Computed values

According to PBE, HfSn(PO4)2 (P1) has an energy of formation of -2.4 eV/atom.

At the PBE level, As$_3$Sc$_7$ (#186) shows a volume of 21 Å³/atom.

According to r²SCAN+rVV10, AsAuTl (#14) has an energy of formation of -0.1 eV/atom.

According to HSE06, BCdCsSe$_3$ (#39) has a calculated least direct gap of 2.69 eV.

At the r²SCAN+rVV10 level, NbOCl$_2$ (niobium(IV) oxychloride) (#5) shows a density of 3.71 g/cm³, an energy above competing phases of -37 meV/atom and a cohesive energy of 5.19 eV/atom.

According to r²SCAN+U, Cs3NiGeO5 (P-1) has an energy of formation of -1.7 eV/atom.

At the PBE level, IrPSe (#29) shows a net moment of 0.0 μB/atom.

At the r²SCAN level, GaOs$_2$V (#225) shows a density of 15.29 g/cm³, an energy above competing phases of -31 meV/atom, a cohesive energy of 6.25 eV/atom and a states at Fermi level of 0.17 per eV per atom.

According to r²SCAN+D4, HgF$_2$ (mercury difluoride) (#164) has a density of 9.10 g/cm³ and an energy above competing phases of 97 meV/atom.

According to r²SCAN+rVV10, Tl$_2$CN$_2$ (thallium cyanamide) (#2) has a volume of 20 Å³/atom.

According to r²SCAN, LiLuO$_2$ (#141) has a density of 7.45 g/cm³ and an energy above competing phases of 8 meV/atom.

According to r²SCAN, Ta$_3$Ti$_4$V (#229) has a shear modulus of 25 GPa and a Young's modulus of 70 GPa.

At the r²SCAN level, F$_3$KLi$_2$ (#71) shows a net moment of 0.0 μB/atom.

According to PBE, CuGe$_4$K$_3$ (#115) has an energy of formation of -0.2 eV/atom.

According to HSE06, AuCs$_3$O$_3$ (#12) has a calculated least direct gap of 3.13 eV, a density of 6.14 g/cm³ and an energy above competing phases of 27 meV/atom.

At the r²SCAN+U level, Co$_2$O$_5$P (#141) shows a density of 4.38 g/cm³ and a states at Fermi level of 0.12 per eV per atom.

At the r²SCAN level, Ca2La2O5 (Cmcm) shows an energy of formation of -3.4 eV/atom.

According to r²SCAN, FNTa (#129) has a density of 9.37 g/cm³, an energy above competing phases of 168 meV/atom, a cohesive energy of 6.55 eV/atom and a states at Fermi level of 0.20 per eV per atom.

According to HSE06, ordered K$_{0.5}$Na$_{0.5}$ScTe$_2$ (#166) has a calculated least direct gap of 2.19 eV.

According to PBEsol+U+V, CoF$_6$MnPd (#149) (element: Pd) has a mean U by linear response of 5.75 eV, a mean V to the ligands by linear response of 1.28 eV and a d share of the valence-band top by PBEsol+U+V of 49 %.

At the r²SCAN+D4 level, AgOSY (#129) shows a net moment of 0.0 μB/atom.

At the r²SCAN level, N$_6$NbReY$_2$ (#7) shows an energy of formation of -1.1 eV/atom.

At the HSE06 level, trigonal SrSiTeO6 (No. 149) shows a net moment of 0.0 μB/atom.

According to r²SCAN, NiScSi (#44) has a density of 4.92 g/cm³, an energy above competing phases of 66 meV/atom, a cohesive energy of 5.29 eV/atom and a states at Fermi level of 0.66 per eV per atom.

According to r²SCAN, Ba2InNbO6 (Fm-3m) has an electronic permittivity by r2SCAN of 4.53.

At the PBE level, BeB2CN4 (I-4) shows a net moment of 0.0 μB/atom.

According to optB86b-vdW, SrSn2Cl6 (P31m) has a calculated least direct gap of 2.47 eV.

At the r²SCAN level, CaO$_6$ (#68) shows a net moment of 0.0 μB/atom.

At the r²SCAN level, CrLiMn$_3$O$_8$ (#160) shows a volume of 10 Å³/atom.

At the r²SCAN level, K$_2$Ge$_2$O$_5$ (potassium digermanate) (#146) shows a density of 3.10 g/cm³ and a cohesive energy of 4.46 eV/atom.

According to r²SCAN+U, K2Co(SeO3)2 (R-3m) has a largest atomic moment of 2.65 μB, a magnetisation of 0.00 T and a lead of parallel spins over the best other order of -5.4 meV per magnetic atom.

At the PBE+U level, Ca$_2$Ni$_5$O$_8$ (#71) shows a largest atomic moment of 1.69 μB, a magnetisation of 0.14 T, a size of the spin polarisation at Fermi level of 98 % and a lead of parallel spins over the best other order of -49 meV per magnetic atom.